Calculations on RuCpEt(CO)2 adsorbed on α-cristobalite SiO2(101) with 4.9 single silanols per nm² (molecularly adsorbed at 0.61 per nm²) with r²SCAN+rVV10 yield a deformation energy of the substrate of 0.20 eV, a distortion energy of the adsorbate, E_dist,ads of 0.02 eV, an interaction term of the adsorption energy, with adsorbate and surface in their deformed geometries of -1.00 eV and a nonlocal dispersion contribution to the adsorption energy of -0.38 eV. Calculations on EtOH adsorbed on Si(100)-(2×1), with one F on each dimer atom (molecularly adsorbed at 0.85 per nm²) with r²SCAN+rVV10 yield a deformation energy of the substrate of 0.07 eV, a distortion energy of the adsorbate, E_dist,ads of 0.02 eV, an interaction term of the adsorption energy, with adsorbate and surface in their deformed geometries of -0.73 eV and a nonlocal dispersion contribution to the adsorption energy of -0.20 eV.